DFT results

DFT (LDA) gives Ni3PtCo2 (Amm2, orthorhombic) a net magnetic moment μ of 0.96 μB/atom.